Computed values

Within r²SCAN+rVV10, C16H20N2O2 in P1, no. 1 is found to have a theoretical band gap of 4.42 eV.

Mg5Au2 intermetallic in C2/c, no. 15 was studied in r2SCAN, where its theoretical band gap equals 0.00 eV.

stannite Ag2CdGeSe4 in I-42m, no. 121 was studied in HSE06, where its theoretical band gap equals 0.87 eV.

C18H18O4S2 in C2 was studied in HSE06, where its theoretical band gap equals 3.41 eV.